Calculations on F on O's site next to N on O's site in HfO2 (Pca21) (charge +1, spin 1/2, on the O site with 3 Hf at a mean 2.10 Å and the O site with 3 Hf at a mean 2.10 Å, about C1 symmetry, nucleus: O with 4 Hf at 2.12 to 2.24 Å, 2.79 Å from the atom with the most spin) with hybrid DFT (HSE06) (remark: the electron may be partly the host's own) yield a ¹⁷O principal hyperfine coupling constant (smallest in magnitude) of -5.59 MHz, a ¹⁷O HFC principal value Aii (second largest in magnitude) of -5.65 MHz, a largest-magnitude principal value of the ¹⁷O hyperfine tensor of -17.7 MHz and a core-polarisation term of the isotropic ¹⁷O HFCC of 3.01 MHz. With hybrid DFT (HSE06), we obtain for a defect pair of H at an interstitial site and H at an interstitial site (H_{i}–H_{i}) in quartz-type germanium dioxide (charge +1, spin 1/2, about C1 symmetry, nucleus: O with 2 Ge at 1.75 to 1.79 Å, 1.79 Å from the atom with the most spin) (remark: this charge is never the stable one) a ¹⁷O principal hyperfine coupling constant (smallest in magnitude) of -27.2 MHz, a ¹⁷O HFC principal value Aii (second largest in magnitude) of -28.9 MHz, a largest-magnitude principal value of the ¹⁷O hyperfine tensor of -128 MHz and a core-polarisation term of the isotropic ¹⁷O HFCC of 27.6 MHz. With hybrid DFT (HSE06), we obtain for a Te-for-O substitution (Te_{O}) in beta-gallium oxide (charge +1, spin 1/2, on the O site with 3 Ga at a mean 1.91 Å, about Cs symmetry, nucleus: O with 3 Ga at 1.85 to 1.94 Å, 3.26 Å from the atom with the most spin, mean of 2 alike) (remark: this charge is never the stable one) a ¹⁷O principal hyperfine coupling constant (smallest in magnitude) of -13.1 MHz, a ¹⁷O HFC principal value Aii (second largest in magnitude) of -13.2 MHz, a largest-magnitude principal value of the ¹⁷O hyperfine tensor of -25.9 MHz and a core-polarisation term of the isotropic ¹⁷O HFCC of 3.16 MHz. Calculations on a defect pair of a Cl-for-O substitution and a La-for-Zr substitution (Cl_{O}–La_{Zr}) in baddeleyite (zirconia) (charge -1, spin 1/2, on the O site with 3 Zr at a mean 2.09 Å, about C1 symmetry, nucleus: O with 4 Zr at 2.11 to 2.38 Å, 2.13 Å from the atom with the most spin) with hybrid DFT (HSE06) yield a ¹⁷O principal hyperfine coupling constant (smallest in magnitude) of 6.69 MHz, a ¹⁷O HFC principal value Aii (second largest in magnitude) of -9.55 MHz, a largest-magnitude principal value of the ¹⁷O hyperfine tensor of 10.1 MHz and a core-polarisation term of the isotropic ¹⁷O HFCC of 2.15 MHz. With hybrid DFT (HSE06), we obtain for Ta on Hf's site next to interstitial H in HfZrO4 (Pc) (polar orthorhombic phase, Hf and Zr in alternate (001) planes, charge -1, spin 1/2, about C1 symmetry, nucleus: O with 1 Ta at 2.05 Å, 2 Zr at 2.05 to 2.13 Å and 1 H at 2.28 Å, 2.05 Å from the atom with the most spin) a ¹⁷O principal hyperfine coupling constant (smallest in magnitude) of 3.65 MHz, a ¹⁷O HFC principal value Aii (second largest in magnitude) of 4.65 MHz, a largest-magnitude principal value of the ¹⁷O hyperfine tensor of -12.8 MHz and a core-polarisation term of the isotropic ¹⁷O HFCC of 2.92 MHz. With hybrid DFT (HSE06), we obtain for Os on Zn's site in wurtzite ZnO (P63mc) (charge +1, spin 3/2, about Cs symmetry, nucleus: O with 3 Zn at 1.95 to 1.97 Å and 1 Os at 2.25 Å, 2.25 Å from the atom with the most spin) (remark: the ground state is unsure) a ¹⁷O principal hyperfine coupling constant (smallest in magnitude) of -33.5 MHz, a ¹⁷O HFC principal value Aii (second largest in magnitude) of -39.3 MHz, a largest-magnitude principal value of the ¹⁷O hyperfine tensor of -51.9 MHz and a core-polarisation term of the isotropic ¹⁷O HFCC of 5.96 MHz. With hybrid DFT (HSE06), we obtain for an Au-for-Al substitution (Au_{Al}) in sapphire (alumina) (charge +1, spin 1/2, about C1 symmetry, nucleus: O with 3 Al at 1.84 to 2.00 Å and 1 Au at 2.16 Å, 2.16 Å from the atom with the most spin) a ¹⁷O principal hyperfine coupling constant (smallest in magnitude) of -35.1 MHz, a ¹⁷O HFC principal value Aii (second largest in magnitude) of -35.3 MHz, a largest-magnitude principal value of the ¹⁷O hyperfine tensor of -155 MHz and a core-polarisation term of the isotropic ¹⁷O HFCC of 33.3 MHz. With hybrid DFT (HSE06), we obtain for a defect pair of a C-for-N substitution and O on the N site (C_{N}–O_{N}) in sinoite (disilicon dinitride oxide) (charge +1, spin 1/2, about C1 symmetry, nucleus: O with 2 Si at 1.61 to 1.63 Å, 2.76 Å from the atom with the most spin) a ¹⁷O principal hyperfine coupling constant (smallest in magnitude) of -14.6 MHz, a ¹⁷O HFC principal value Aii (second largest in magnitude) of -14.7 MHz, a largest-magnitude principal value of the ¹⁷O hyperfine tensor of -24.5 MHz and a core-polarisation term of the isotropic ¹⁷O HFCC of 2.20 MHz. Calculations on Sb on La's site in hexagonal La2O3 (P-3m1) (charge +1, spin 1/2, about C3v symmetry, nucleus: O with 1 Sb at 1.99 Å and 3 La at 2.44 to 2.45 Å, 1.99 Å from the atom with the most spin) with hybrid DFT (HSE06) (remark: this charge is never the stable one) yield a ¹⁷O principal hyperfine coupling constant (smallest in magnitude) of 4.93 MHz, a ¹⁷O HFC principal value Aii (second largest in magnitude) of 4.93 MHz, a largest-magnitude principal value of the ¹⁷O hyperfine tensor of 5.66 MHz and a core-polarisation term of the isotropic ¹⁷O HFCC of -0.98 MHz. Calculations on a Mn-for-Sn substitution (Mn_{Sn}) in rutile tin dioxide (charge 0, spin 3/2, about D2h symmetry, nucleus: O with 1 Mn at 1.94 Å and 2 Sn at 2.08 to 2.09 Å, 1.94 Å from the atom with the most spin, mean of 4 alike) with hybrid DFT (HSE06) yield a ¹⁷O principal hyperfine coupling constant (smallest in magnitude) of -0.21 MHz, a ¹⁷O HFC principal value Aii (second largest in magnitude) of -4.66 MHz, a largest-magnitude principal value of the ¹⁷O hyperfine tensor of 8.11 MHz and a core-polarisation term of the isotropic ¹⁷O HFCC of -1.10 MHz. Calculations on an Os-for-Ti substitution (Os_{Ti}) in rutile titanium dioxide (#136) (charge 0, spin 1, about D2h symmetry, nucleus: O with 3 Ti at 1.95 to 1.97 Å, 4.08 Å from the atom with the most spin, mean of 8 alike) with hybrid DFT (HSE06) yield a ¹⁷O principal hyperfine coupling constant (smallest in magnitude) of 0.02 MHz, a ¹⁷O HFC principal value Aii (second largest in magnitude) of 0.04 MHz, a largest-magnitude principal value of the ¹⁷O hyperfine tensor of -0.81 MHz and a core-polarisation term of the isotropic ¹⁷O HFCC of 0.11 MHz. With hybrid DFT (HSE06), we obtain for a defect pair of an Al-for-Si substitution and a Ti-for-Hf substitution (Al_{Si}–Ti_{Hf}) in hafnium silicate (HfSiO4) (#141) (charge 0, spin 1/2, about Cs symmetry, nucleus: O with 1 Si at 1.63 Å and 2 Hf at 2.11 to 2.29 Å, 2.85 Å from the atom with the most spin, mean of 2 alike) a ¹⁷O principal hyperfine coupling constant (smallest in magnitude) of 0.38 MHz, a ¹⁷O HFC principal value Aii (second largest in magnitude) of 0.47 MHz, a largest-magnitude principal value of the ¹⁷O hyperfine tensor of -10.5 MHz and a core-polarisation term of the isotropic ¹⁷O HFCC of 2.77 MHz. With hybrid DFT (HSE06), we obtain for a defect pair of a Ge-for-Y substitution and a Ge-for-Y substitution (Ge_{Y}–Ge_{Y}) in bixbyite yttrium oxide (charge -1, spin 1/2, on the Y site with 6 O at a mean 2.28 Å and the Y site with 6 O at a mean 2.28 Å, about C1 symmetry, nucleus: O with 3 Y at 2.15 to 2.24 Å, 2.86 Å from the atom with the most spin) (remark: this charge is never the stable one) a ¹⁷O principal hyperfine coupling constant (smallest in magnitude) of -42.1 MHz, a ¹⁷O HFC principal value Aii (second largest in magnitude) of -42.3 MHz, a largest-magnitude principal value of the ¹⁷O hyperfine tensor of -83.1 MHz and a core-polarisation term of the isotropic ¹⁷O HFCC of 10.8 MHz.